Simulation summary

r2SCAN run on Ba3WN3 (space group #63) finished: V/N = 23 Å3/atom
r2SCAN run on Cu2AuGaSe4 (space group #121) finished: density of electronic states g(E) within roughly 0.2 eV on either side of the Fermi level = 0.622 states/eV per atom
PBEsol run on In2Ge (space group #225) finished: vL (polycrystal) = 2.903 km/s, polycrystalline shear wave velocity = 0.795 km/s, elastic-constant Debye temperature TD = 91.64 K
HSE06 run on Fe4CoMn3 (space group #123) finished: density of electronic states g(E) within roughly 0.2 eV on either side of the Fermi level = 0.445 states/eV per atom, spin polarisation near the Fermi level = -51.91 %, largest atomic spin magnetic moment = 4.017 Bohr magnetons